Computed values

LiMnIrO6 (space group P312) by r2SCAN+rVV10 => calculated Eg 0.00 eV
Cu3Au-type PtNi3 by r2SCAN => volume 11.9 A^3/atom
Y2IrSi2(100) surface (space group P4/mbm), t_film = 12.9 Å by optB88-vdW (remark: doubtful: it includes the strain energy of another functional's geometry) => E_surf 1.65 J/m2
ScNiGa2 (space group Cmcm) by r2SCAN => density of states N(E) averaged over approximately EF ± 0.4 eV 0.385 states/eV per atom, Voigt–Reuss–Hill shear modulus 69.26 GPa, isotropic Young's modulus in the Voigt–Reuss–Hill (VRH) scheme 174.0 GPa, Poisson's ratio νH in the Hill approximation 0.256, speed of sound (longitudinal, polycrystalline) 5.661 km s⁻¹, transverse elastic wave velocity in the polycrystal 3.240 km s⁻¹
Zr4TaNb3N8 (space group Amm2), neutral interstitial oxygen atom (O(i)), 32-site supercell by r2SCAN => maximum host-atom displacement Δr_max 0.330 angstrom
Cs2AgFeCl6 (space group Fm-3m), neutral Cl vacancy, 40-atom cell, from the pure elements by r2SCAN+rVV10 (remark: not the ground state; doubtful: the run may have ended in a false, metastable or unconverged electronic or spin state) => energy of formation 2.09 eV
RbLiRhF6 (space group P312), (11-20) surface, 7.9 Å film by PBEsol => E_surf 0.75 J/m2
Tl5InS4 (space group C2/m), isolated sheet, 2-layer stack by LDA => E_vac − E_CBM 4.24 eV